DFT results

We ran GGA-PBE on HfS<sub>8</sub>Ta<sub>2</sub>Zr (No. 10) (uniaxially strained by -2% along [010]) and found that its average DOS within approximately ±0.4 eV of the Fermi level is 0.331 states/eV per atom.
We ran GGA-PBEsol on lithium niobite (LiNbO<sub>2</sub>) (No. 187) and found that its average DOS within approximately ±0.4 eV of the Fermi level is 0.452 states/eV per atom and its energy relative to the P63/mmc ordering is 573.0 meV per atom.
When AgCr<sub>4</sub>InSe<sub>8</sub> (No. 216) (-2.25% isotropic strain within the (111) plane) is calculated with r2SCAN meta-GGA, the average DOS within approximately ±0.4 eV of the Fermi level is 0.032 states/eV per atom, the spin polarization near E<sub>F</sub> is 32.95 % and the largest single-site spin moment (m<sub>max</sub>) is 2.885 Bohr magnetons.
We ran LAK on N<sub>3</sub>NbTa<sub>2</sub> (No. 143) (uniaxially strained by -2.4% along [11-20]) (remark: doubtful: the average over energy may be far from the value at the Fermi level itself, and can even change the other way) and found that its average DOS within approximately ±0.4 eV of the Fermi level is 0.098 states/eV per atom.
We ran GGA-PBE on Ti2InCN2 (Cm) (+2% uniaxial strain along [100], other dimensions held) (remark: doubtful: the average over energy may be far from the value at the Fermi level itself, and can even change the other way) and found that its average DOS within approximately ±0.4 eV of the Fermi level is 0.296 states/eV per atom.
When CGeSi<sub>2</sub> (No. 8) (uniaxially strained by +3% along [100]) is calculated with r2SCAN meta-GGA, the average DOS within approximately ±0.4 eV of the Fermi level is 0.186 states/eV per atom, the total energy per atom referenced to zero strain is 8.100 meV per atom and the uniaxial normal stress (compression negative) is 5.941 GPa.
When HfZr2N3 (P-6m2) (+1% biaxial strain in the (0001) plane, other dimensions held) is calculated with AM05, the average DOS within approximately ±0.4 eV of the Fermi level is 0.244 states/eV per atom.
We ran vdW-DF-cx on Mg2Mn3AlSe8 (R-3m) and found that its average DOS within approximately ±0.4 eV of the Fermi level is 0.382 states/eV per atom, its spin polarization near E<sub>F</sub> is 59.50 % and its largest single-site spin moment (m<sub>max</sub>) is 3.750 Bohr magnetons.
We ran GGA-PBE on ordered SnS0.25Se0.25Te1.5 (No. 6) (on the lattice of Mo4SSeTe6) (remark: doubtful: the cells may differ in a second way, such as a distortion that only some of them made, so their differences needn't come from the stated change) and found that its average DOS within approximately ±0.4 eV of the Fermi level is 0.570 states/eV per atom.
When Ti3W3Al2C4 (P-3m1) is calculated with GGA-PBEsol, the average DOS within approximately ±0.4 eV of the Fermi level is 0.343 states/eV per atom.
When Ru11Pt (Pmm2) is calculated with DFT-LDA, the average DOS within approximately ±0.4 eV of the Fermi level is 0.904 states/eV per atom.
When AuCu2Sn3 (Cm) (+1.5% biaxial strain in the (001) plane) is calculated with DFT-LDA, the average DOS within approximately ±0.4 eV of the Fermi level is 0.370 states/eV per atom.